| Formula | System | Theory | Remark | lg(D0 / cm² s⁻¹), charge state +2, Arrhenius fit over 100–400 °C |
|---|---|---|---|---|
| an O vacancy in amorphous Ga-Zn oxide (Ga:Zn = 1:5) | 150-atom sample no. 5 | HSE06 (relaxed in HSE06) + transition-state theory with r²SCAN prefactors | a learned potential made the glass; not checked against measurements | -1.2 |